crystal; symmetry; system; functional; result; experimental value
cubic CaRhAs (calcium rhodium arsenide); P2₁3, no. 198; -; DFT (LDA); density of states within about 0.4 eV of the Fermi level 0.340 states/eV per atom; -
tetragonal intermetallic Mo₂FePt₉; P4/mmm, no. 123; constrained to the Cr₂FePt₉ lattice; r²SCAN+rVV10; "density of states within about 0.4 eV of the Fermi level 0.921 states/eV per atom; spin polarisation near the Fermi level 4.48 %; largest spin moment on one atom 3.562 μB"; -
monoclinic Au₈Ba₂Bi₃Sb (gold barium bismuth antimonide); Pm, no. 6; -; WC; density of states within about 0.4 eV of the Fermi level 0.307 states/eV per atom; -
orthorhombic intermetallic CaAg₅AlGa; Cmcm, no. 63; constrained to the CaPd₅AlGa lattice; DFT-r2SCAN; density of states within about 0.4 eV of the Fermi level 0.292 states/eV per atom; -
trigonal Ba₃RuFe₂O₉ (barium ruthenium iron oxide); P3̄m1, no. 164; -; OFR2; "density of states within about 0.4 eV of the Fermi level 0.384 states/eV per atom; spin polarisation near the Fermi level 24.31 %; largest spin moment on one atom 3.085 μB"; -
cubic MnTe₂ (manganese telluride); Fd3̄m, no. 227; -; DFT (LDA); "density of states within about 0.4 eV of the Fermi level 0.663 states/eV per atom; largest spin moment on one atom 3.094 μB"; MnTe2 (cubic, Pa-3): ordered moment 5 μB (for Mn, 4.2 K)
Zr2NiSi; Pmma; -; vdW-DF2; density of states within about 0.4 eV of the Fermi level 0.840 states/eV per atom; -
tetragonal IrWO₄ (iridium tungsten oxide); I4₁md, no. 109; -; mBEEF; density of states within about 0.4 eV of the Fermi level 0.479 states/eV per atom; -
hexagonal intermetallic CoPd₅; P6̄2m, no. 189; 120-degree spiral spin configuration; DFT-PBEsol; "density of states within about 0.4 eV of the Fermi level 1.579 states/eV per atom; largest spin moment on one atom 2.173 μB; energy relative to the parallel start 91.96 meV per Co atom"; -
monoclinic Mo₆C₅ (molybdenum carbide); C2/m, no. 12; -; optB86b-vdW; density of states within about 0.4 eV of the Fermi level 0.590 states/eV per atom; -
rhombohedral Ge₆PbTe₈; R3̄, no. 148; -; DFT (LDA); density of states within about 0.4 eV of the Fermi level 0.395 states/eV per atom; -
hexagonal Ta₂WMoSe₈ (tantalum tungsten molybdenum selenide); P6̄m2, no. 187; ε_[112̄0] = +0.8%, uniaxial; SOGGA; density of states within about 0.4 eV of the Fermi level 0.368 states/eV per atom; -
monoclinic La₄FeCuCo₂Ge₈; Cm, no. 8; ε_biax = -4.5% in the (001) plane; DFT (LDA); density of states within about 0.4 eV of the Fermi level 0.552 states/eV per atom; -
orthorhombic intermetallic TiCu₃Al₈; C222, no. 21; at p = 12 GPa; WC; density of states within about 0.4 eV of the Fermi level 0.380 states/eV per atom; -
rhombohedral Ta₄MoSSe₉; R3m, no. 160; -; BEEF-vdW; density of states within about 0.4 eV of the Fermi level 0.536 states/eV per atom; -
trigonal Ru₅Ir₂Si₂Ge₂; P3m1, no. 156; -; DFT-r2SCAN; "density of states within about 0.4 eV of the Fermi level 0.684 states/eV per atom; spin polarisation near the Fermi level -11.26 %; largest spin moment on one atom 1.267 μB"; -
Rh2Al3In3; Pmc21; -; SCAN; density of states within about 0.4 eV of the Fermi level 0.341 states/eV per atom; -
trigonal Ti₂WSi₃C₆; P3m1, no. 156; -; DFT-HSE06; density of states within about 0.4 eV of the Fermi level 0.154 states/eV per atom; -
monoclinic Ge₅Si₇C₄; Pm, no. 6; at p = 20 GPa; GFN1-xTB (tight binding); density of states within about 0.4 eV of the Fermi level 0.132 states/eV per atom; -
monoclinic intermetallic Ir₂RhCu₂₁; P2/m, no. 10; -; DFT-HSE06; density of states within about 0.4 eV of the Fermi level 0.334 states/eV per atom; -
CdPd5Zn2; P4/mmm; -; DFT-r2SCAN; "density of states within about 0.4 eV of the Fermi level 0.366 states/eV per atom; energy relative to the I4/mmm order -25.43 meV/atom"; -
monoclinic ScNb₂O₆ (scandium niobium oxide); P2₁/c, no. 14; -; DFT-r2SCAN; density of states within about 0.4 eV of the Fermi level 0.394 states/eV per atom; -
orthorhombic In₃Al₃PSb₅; Pmm2, no. 25; constrained to the In₃Ga₃PSb₅ lattice; DFT-PBEsol; density of states within about 0.4 eV of the Fermi level 0.404 states/eV per atom; -
tetragonal intermetallic Zr₄NiGa; P4/mcc, no. 124; at p = 12 GPa; WC; density of states within about 0.4 eV of the Fermi level 1.137 states/eV per atom; -